| compound | symmetry | system | theory | remark | result |
|---|---|---|---|---|---|
| Pt$_2$Ni$_5$Ga$_2$(110) slab | C2/m, monoclinic | 13.5 Å thick | DFT-r2SCAN | - | mean NN distance 2.458 Å; geometric slab thickness excluding atomic radii 12.80 Å; minimum interatomic distance 2.385 Å |
| Rb2NbCl6 | Fm-3m | Bi substituting for Nb, 1 in 4 | r2SCAN+SOC | - | substitutional energy 1.83 eV |
| MgTa3Fe8 | P3m1 | neutral Ta vacancy (next to 12 Fe and 4 Ta), 36-atom cell | DFT-r2SCAN | - | average outward displacement of the defect's nearest neighbors -0.033 Å; maximum atomic displacement in the host lattice 0.138 Å |
| CaMg3C6 | Pm | - | DFT-HSE06 | - | E$_f$ 0.08 eV/atom |
| FePd$_5$Au$_2$ | I4/mmm, tetragonal | $\mathrm{Mn_{Fe}}$, 1/4 substitution | DFT-r2SCAN | - | unit-cell parameter a 5.657 Å; unit cell dimension c 7.685 Å; ⟨d$_{NN}$⟩ (dopant site, 12-fold coordination) 2.816 Å; relative change in mean atomic volume 0.366 % |
| PtPd$_3$(11-20) slab | P-6m2, hexagonal | 8.2 Å thick | DFT-r2SCAN | - | calculated E$_g$ 0.00 eV |
| YHf$_5$N$_6$ | C2/m, monoclinic | $\mathrm{V_{Hf}}$ (q = 0) (site 2 of 3), 36-atom cell, chemical potentials of the pure elements | OFR2 | doubtful: it includes the strain energy of another functional's geometry | formation enthalpy 1.93 eV |
| Ti$_3$Pd$_3$Si$_2$Ge | P-6, hexagonal | - | RPA@r2SCAN | - | mixing energy relative to TiPdGe and TiPdSi in the P-62m structure 0.507 meV atom⁻¹ |
| TaWCo$_4$(10-10) slab | P-3m1, trigonal | 8.1 Å thick | AM05 | - | DOS near E$_F$ (about ±0.2 eV) 1.394 states/eV per atom |
| VCr2Rh5 | I4/mmm | - | DFT-PBEsol | - | unit-cell parameter a 5.302 Å; unit cell dimension c 7.374 Å; volumetric mass density 10.72 g/cm³; mean NN distance 2.629 Å; avg. distance from Rh to its 12 NNs 2.637 Å |
| Ti$_5$Co$_6$Cu(001) slab | Immm, orthorhombic | 12.1 Å thick | PBEsol+DMFT | - | maximum PM-phase persistent d-shell moment 0.211 μ_B; maximum instantaneous local moment of a d shell 1.645 μ_B; quasiparticle mass renormalization 1.359 |
| Mg$_2$Pb$_3$S$_3$Se$_2$ | Cm, monoclinic | $\mathrm{V_{Pb}}$ (q = 0) (site 1 of 3), periodic cell with 30 atoms | DFT-HSE06 | - | calculated largest energy gap near the Fermi level 1.150 eV; calculated energy gap between occupied and unoccupied states 0.000 eV |
| CsKAs$_2$F$_8$ | C2, monoclinic | - | DFT-r2SCAN | - | E$_f$ -2.58 eV/atom |
| InGa$_2$As$_2$Sb(100) slab | Imm2, orthorhombic | 4.2 Å thick | PBEsol+D3 | - | conduction band minimum below the vacuum level 3.62 eV |
| YGaF$_6$ | Fm-3m, cubic | $\mathrm{V_{Y}}$ (q = 0), 32-atom cell, chemical potentials of the pure elements | DFT-HSE06 | doubtful: it includes the strain energy of another functional's geometry | formation enthalpy 24.36 eV |
| ZrAg$_2$In(110) slab | Fm-3m, cubic | 7.1 Å thick | DFT-HSE06 | - | calculated E$_g$ 0.00 eV |
| ZrWO$_4$ | I4$_1$/amd, tetragonal | $\mathrm{Ta_{Zr}}$, 1/4 substitution | DFT-r2SCAN | - | substitutional energy 3.18 eV |
| Pd$_4$AuCu$_3$ | P4/mmm, tetragonal | - | HSE12s | - | DOS near E$_F$ (about ±0.4 eV) 0.346 states/eV per atom |
| Sc2Te3 | Immm | (010) surface, 11.5 Å film | DFT-PBEsol | - | surface energy per unit area 0.33 J/m^2 |
| CoAg(10-10) slab | P-3m1, trigonal | 4.7 Å thick | DFT-PBEsol | doubtful: this method may have relaxed the cell to another structure than the given one | surface energy per unit area 1.39 J/m^2 |
| Zr$_3$N$_2$ | R3m, rhombohedral | - | DFT-r2SCAN | - | DOS near E$_F$ (about ±0.2 eV) 0.706 states/eV per atom |
| BeZnTe$_2$ | Pmn2$_1$, orthorhombic | $\mathrm{I_{Te}}$ (next to 3 Be and 1 Zn), 1/16 substitution | DFT-HSE06 | - | calculated largest energy gap near the Fermi level 2.443 eV; calculated energy gap between occupied and unoccupied states 0.000 eV |
| Pt$_2$AgTe$_3$ | P-3m1, trigonal | - | DFT-r2SCAN | - | unit-cell parameter a 7.965 Å; unit cell dimension c 5.363 Å; volumetric mass density 9.928 g/cm³; mean NN distance 2.664 Å; minimum interatomic distance 2.611 Å |
| HfZrS$_2$Se$_2$ | C2/m, monoclinic | sheet, 1L nanosheet | optB88-vdW | - | conduction-band effective mass 0.46 m₀ |